{"compound": "Nb6 Ta1", "space_group": "I4/mmm", "method": "r2SCAN", "worst-axis resistivity scaling figure of merit ρ_0 × λ [×10⁻¹⁶ Ω m²]": 5.13}
{"compound": "Ag2 Au1 Cu2 Pd2", "space_group": "C2/m", "method": "r2SCAN", "worst-axis resistivity scaling figure of merit ρ_0 × λ [×10⁻¹⁶ Ω m²]": 14.4}